{"compound": "Ba3CaRu2S9", "space_group": "P-3m1, trigonal", "method": "SCAN", "computed VBM–CBM gap [eV]": 0.00}
{"compound": "Mn3PbGe2", "space_group": "P6/mmm", "method": "DFT (LDA)", "frequency of the lowest Γ-point optical mode (negative values denote imaginary frequencies) [cm-1]": 80.26}
{"compound": "Cd4SSe2Te", "space_group": "P-4m2, tetragonal", "method": "DFT-PBEsol", "electron effective mass [m0]": 0.05}
{"compound": "barium aluminum tantalate", "space_group": "Fm-3m, cubic", "method": "SevenNet-0 (machine-learned potential)", "incompressibility [GPa]": 155}
{"compound": "GeSiO4", "space_group": "I41md, tetragonal", "system": "(001) in-plane biaxial strain of +1.5%", "method": "DFT-r2SCAN", "computed minimum vertical band gap [eV]": 3.847}
{"compound": "BaSrZn2Sn2", "space_group": "P-3m1, trigonal", "system": "(0001) in-plane biaxial strain of -1.6%", "method": "rMS-RPBEl", "density of states N(E) averaged over approximately EF ± 0.2 eV [states/eV per atom]": 0.291}
{"compound": "Mo2S2SeTe", "system": "2D form", "method": "G0W0+BSE", "ground-state direct-exciton binding energy [eV]": 0.491, "excitation energy of the lowest-lying bright excitonic state [eV]": 1.748}
{"compound": "Sn3InO", "space_group": "Cmcm, orthorhombic", "method": "DFT-r2SCAN", "density of states N(E) averaged over approximately EF ± 0.2 eV [states/eV per atom]": 0.371}
{"compound": "MnNi5P", "space_group": "P4/mmm", "method": "PBEsol+DMFT", "largest lasting magnetic moment of any d shell in the paramagnetic regime [μ_B]": 3.584, "maximum instantaneous local moment of a d shell [μ_B]": 3.735}
{"compound": "MgPbHg2Te4", "space_group": "I-42m, tetragonal", "method": "PET-MAD-S 1.6+D3(BJ) (machine-learned potential)", "c44 [GPa]": 2.74, "Poisson's ratio (Hill)": 0.449, "longitudinal wave velocity of the polycrystalline aggregate [km/s]": 2.541, "polycrystalline transverse sound velocity [km/s]": 0.776, "elastic Debye temperature θD [K]": 78.77}
{"compound": "Cs3KRb2Se6", "space_group": "Imm2, orthorhombic", "method": "DFT-PBEsol", "electron effective mass [m0]": 0.68}
{"compound": "Cr7S8", "space_group": "C2/m, monoclinic", "system": "constrained to the Cr7Se8 lattice", "method": "PBEsol+DMFT", "computed VBM–CBM gap [eV]": 0.00}
{"compound": "V6RhGa", "space_group": "Pm-3, cubic", "system": "(110) in-plane biaxial strain of -0.75%", "method": "DFT-PBEsol", "volume [Å3/atom]": 13.0}
{"compound": "TaFe6In", "space_group": "P4/mmm", "method": "DFT-PBEsol", "computed VBM–CBM gap [eV]": 0.00}
{"compound": "BaY2Se3", "space_group": "P-3m1, trigonal", "system": "P3m1 atomic arrangement with 17% mixed pairs", "method": "SevenNet-0 (machine-learned potential)", "ΔHf [eV per atom]": -1.86}
{"compound": "In5Ga3Sb8", "space_group": "C2/m", "method": "SevenNet-0 (machine-learned potential)", "volume [Å3/atom]": 27.2}